Simulation summary

BaSr2In6O12 in P-6 by r2SCAN -> E_f -2.20 eV per atom
CsTlCoBr4 in P21/m by r²SCAN+U+rVV10 -> E_f -1.18 eV per atom
CsCdMn2Br8 in P-3 by r²SCAN+U+rVV10 -> E_f -1.16 eV per atom
Sc2MgIn in Fm-3m by r2SCAN -> E_f -0.35 eV per atom
CuRuF6 in P-1 by r²SCAN+U -> E_f -1.96 eV per atom
K3PdSc2O6 in C2/m by r2SCAN -> E_f -2.31 eV per atom
La3Ag3Al in C2/m by r2SCAN -> E_f -0.29 eV per atom
Mn4AuGaN2 in P-6m2 by r2SCAN -> E_f -0.44 eV per atom